First-principles data

| Compound | Symmetry | Case | Theory | Remark | Result |
|---|---|---|---|---|---|
| pair of neutral C and Pt atoms in vacuum | - | lowest-energy electronic state found | scalar-relativistic r²SCAN | - | highest occupied one-electron energy level at an internuclear separation of 1.1 Å -5.32 eV; highest occupied one-electron energy level at an internuclear separation of 1.2 Å -5.59 eV; highest occupied one-electron energy level at an internuclear separation of 1.3 Å -5.82 eV; highest occupied one-electron energy level at an internuclear separation of 1.4 Å -6.00 eV; highest occupied one-electron energy level at an internuclear separation of 1.5 Å -6.13 eV |
| amorphous In-Ga-Zn-O (In:Ga:Zn = 2:1:1) | - | O atom (bonded to 1 In, 1 Ga and 1 Zn; 3.48 Å from the defect) at interstitial H (charge +1; as a hydroxyl; nearest metals Zn at 2.5 Å, In at 2.7 Å, In at 2.8 Å, In at 3.2 Å and In at 3.2 Å) | r²SCAN | such values missed their lab check; a learned potential made the glass | ¹⁷O C_Q 5.65 MHz; asymmetry ηQ of the quadrupole coupling tensor 0.41 |
| Os2Hf Laves phase | - | structure optimized with r2SCAN | r²SCAN | - | G/A (ballistic) across (0001) 0.580 ×10¹⁵ S/m²; G/A (ballistic) across (10-10) 0.389 ×10¹⁵ S/m²; G/A (ballistic) across (11-20) 0.393 ×10¹⁵ S/m²; G/A (ballistic) across (10-11) 0.453 ×10¹⁵ S/m² |
| gas-phase ion-pair formation e⁻ + AlEt2Cl → AlEtCl⁻ + C2H5⁺ + e⁻ | - | - | CCSD(T)//ωB97X-D3(BJ) | not checked against measurements | thermochemical reaction threshold ΔE(0 K) 9.76 eV |
| clean Si(111)-2×2 with adatoms | - | band of the antisymmetric Si-H stretch of SiH3 bonded to Si (one mode per cell) at the reacting site after the step Si2H6(g) → Si2H5* + H* (at an adatom and the nearest rest atom (bare Si and bare Si)), 1.5 nm² per periodic cell | rev-vdW-DF2 | the product may have lower forms | mean bond distance of the stretching bonds 1.497 Å |
| B- and P-doped silica glass with B:P:Si = 3:2:14 (simulated as Si28B6P4O75) | - | reaction Si-O + H2 → Si-H + H-O of one molecule with one Si-O bond, averaged over 3 representative bonds | r²SCAN on r²SCAN+rVV10 geometries | the same calculation in r2SCAN+rVV10 missed its lab check on reaction energies; the glass is a bond-switching model | energy of reaction from the separated gas molecule and glass, negative when energetically favored 1.44 eV |
| gaseous AlCl | - | name: aluminium monochloride | ωB97M-V//ωB97X-D3(BJ) | not checked against measurements; more diffuse functions might bind the anion more | electron affinity E(optimized neutral) − E(optimized anion) 0.01 eV; vertical detachment energy of the anion 0.07 eV |
| the aqueous cleavage of the Ge-O bond of GeF3-OGe(OH)3 (a cluster model of GeO2) by H2O2 (keeping its O-O bond) | - | 3 further explicit waters, etchant at 1 mol/L, associative path | B3LYP-D4/C-PCM | this method missed its lab check | ΔG at 25 °C from the lower to the upper of the two points defining the ωB97M-V barrier 31.9 kJ/mol |
| germanium-doped zinc blende Al0.67Sc0.33N, 18.8% of cation sites, with vacancy compensation on 6.25% of cation sites | - | fully relaxed, single Al20Sc16Ge9N48 SQS | r²SCAN+rVV10 | not checked against measurements | lattice parameter a 4.549 Å |
| anatase TiO2 | I41/amd | Sn on Ti's site, charge +1, spin 1/2, about C2v symmetry, nucleus: Ti with 6 O at 1.81 to 2.13 Å, 2.13 Å from the atom with the most spin, mean of 2 alike | DD-PBE0 on HSE06 geometries | - | A_iso(⁴⁷Ti) 2.60 MHz; dipolar hyperfine constant T for ⁴⁷Ti (A∥ = a_iso + 2T) -0.15 MHz; e²qQ/h of ⁴⁷Ti 27.6 MHz; site spin magnetisation (Voronoi-cell integration) -0.021 electrons |
| pseudomorphic Mo on monolayer MoS2 | - | - | rev-vdW-DF2 | the same calculation in r2SCAN+rVV10 missed its lab check on wetting | formation energy per atom of monolayer 1 relative to the unstrained bulk metal (negative = wetting) 2.47 eV; incremental formation energy per atom of layer 2 vs. unstrained bulk metal -0.06 eV; incremental formation energy per atom of layer 3 vs. unstrained bulk metal 0.57 eV; excess surface energy of the monolayer-covered substrate over the bare substrate, bulk-metal reference 4.55 J/m²; Eb(1 ML) = (E_slab + N E_atom − EML/slab)/N 4.29 eV |
| Mo(CH2CCH2)* → Mo* + CH2CCH2* on the Mo(321) surface | - | - | RPBE//rev-vdW-DF2 | this method puts whole depositions too far uphill | ΔE of reaction with adsorbates at infinite separation 0.15 eV |
| Ru(0001), with a full layer of H in fcc hollows | - | C atom (in CH3O; bonded to 3 H and O) of reacted HCHO (turned into CH3O (with H from the slab, on Ru)), coverage 0.99 per nm² | r²SCAN+rVV10 | other products may be lower | length of the C–H bond 1.09 Å; length of the C–O bond 1.42 Å; Δz above the uppermost heavy atom of the adsorbate-free surface 2.9 Å |
| CH3NH adsorbed on N-terminated ε-TaN(10-11) | - | - | rev-vdW-DF2 | - | Bader charge on the adsorbate (net) -0.54 e; ΔΦ_ads at an area of 1.12 nm² per adsorbate -0.30 eV; largest harmonic frequency of the adsorbed species 3325 cm⁻¹ |
| single tin adatom on suspended monolayer HfS2 (1T polytype) without defects | - | TS for passing through the sheet | r²SCAN+rVV10 | - | ΔE_def(sheet) 5.00 eV |
| CuAu-ordered AlGaAs2 | - | Sb_Ga defect, ordered alloy | DD-RSH-CAM | - | minimum Sb–As interatomic distance in charge state -1 2.66 Å; off-center distance of the Sb dopant, charge state -1 0.89 Å |
| 4H-SiC | P63mc | H_i defect, total magnetic moment 0 μB for q = +1 and 1 μB for q = 0 | HISS | one charge is never the lowest (negative U); this method missed its lab check | transition level ε(+/0) measured from the VBM 2.73 eV; transition level ε(+/0) measured down from the CBM 0.95 eV |
| amorphous InGaZnO4 of low density (5.24 g/cm³) | - | O atom (bonded to 1 In, 1 Ga and 1 Zn; 3.94 Å from the defect) at an O vacancy (charge +2; the missing O was bonded to 1 In and 2 Zn; nearest metals Zn at 2.2 Å, In at 2.4 Å, Zn at 3.0 Å, Ga at 3.1 Å and Ga at 3.2 Å) | r²SCAN | not checked against measurements; a learned potential made the glass; without the cell's charged background, about 0.2 eV higher per unit of positive charge; with the core hole its sign may differ | O 1s binding energy shift without final-state effects, relative to the O average in the defect-free film -0.11 eV; O 1s BE shift (initial state only, same atom, defective minus pristine) -0.17 eV |
| amorphous In-Ga-Zn-O (In:Ga:Zn = 1:3:2) | - | O atom (neighbours Ga at 1.83 Å (which has 4 O), Ga at 1.85 Å (4 O), Zn at 1.94 Å (5 O); 2.35 Å from the defect) at interstitial H (charge -1; as H on metal; nearest metals Zn at 1.6 Å, In at 2.1 Å, Ga at 2.4 Å, Ga at 3.1 Å and Ga at 3.2 Å) | r²SCAN | such values missed their lab check; a learned potential made the glass; usually not the lowest form at this charge; includes a lasting rearrangement of the glass | ¹⁷O C_Q 4.72 MHz; asymmetry ηQ of the quadrupole coupling tensor 0.85 |
| Si-Si dimer bond cleavage step of silicon etching by aqueous HF2⁻ (modeled at Si(OH)-Si in a cage of nine Si atoms cut from Si(100) and capped with H) | - | 3 extra explicit H2O, [etchant] = 1 M, associative pathway | PBE0-D3(BJ)/SMD//B3LYP-D4 | this method missed its lab check | activation free energy at 25 °C (largest rise from the reactants or any earlier minimum) 55.8 kJ/mol; log10 k (Eyring, per bond, k in s⁻¹, 25 °C, 1 M etchant) 3.0 |
| amorphous HfO2 with 6.7 OH per nm² | - | Cl atom (bonded to Mo, and to Hf of the surface; accepting an H bond from O) of intact adsorbed MoOCl4, coverage 0.84 per nm² | PBEsol ΔSCF on r²SCAN+rVV10 geometries | not checked against measurements; one small patch, and a learned potential made the glass; at best metastable, as a reacted form is lower; a bond of the surface opens | Cl 2p3/2 core-electron binding energy shift (ΔCEBE) relative to Cl bound to Mo in an isolated MoOCl4 molecule -2.56 eV |
| oxidative attack of HO2⁻ on the Si–Si bond of the SiHF2–SiH3 cluster model of Si in water | - | 1 M etchant, +3 explicit H2O, multi-step oxidation | DLPNO-CCSD(T)/CBS//B3LYP-D4 plus ωB97M-V/SMD solvation | this method missed its lab check | Gibbs free energy of the product complex relative to the separated reactants at 25 °C -609.8 kJ/mol |
| gas-phase reaction ZrCp2(OtBu)2 → ZrCp2(OH)(OtBu) + Me2C=CH2 | - | - | PBE0-D3(BJ) | - | absolute wavenumber of the transition state's imaginary normal mode 1568 cm⁻¹; r‡(C···H), breaking 1.263 Å; r‡(O···C), breaking 2.122 Å; transition-state O-H bond length (bond being formed) 1.399 Å |
| AlBrCl2 on Al/Sc-terminated Al3Sc(111) | - | - | rev-vdW-DF2 | this method missed its lab check on binding energies | harmonic-oscillator adsorption free energy at 10 Pa, 200 °C -0.70 eV; harmonic-oscillator adsorption free energy at 10 Pa, 300 °C -0.45 eV; harmonic-oscillator adsorption free energy at 10 Pa, 400 °C -0.20 eV |